Computed values

compound	space group	case	method	remark	result
La3Ti2N3O4	No. 119	-1.5% uniaxial strain parallel to [001]	DFT-PBEsol	-	average lateral strain 0.465 %
La2RuAlO6	No. 123	-	LAK	doubtful: it includes the strain energy of another functional's geometry	ΔEf -2.98 eV per atom
AgFeC2O6	R-3	-2% uniaxial strain along [0001]	PET-OMat-S (machine-learned potential)	not the ground state; without LO-TO splitting	top zone-centre optical mode 1355 cm-1
MnFePd3Co3	No. 10	(010) biaxial strain, ε = +1.5%	DFT-PBEsol	-	lattice constant a 5.306 Å; lattice parameter b 3.602 Å; c-axis lattice parameter 5.329 Å; calculated density 9.895 g/cm^3; mean NN distance 2.573 Å; min. Fe–1NN distance 2.588 Å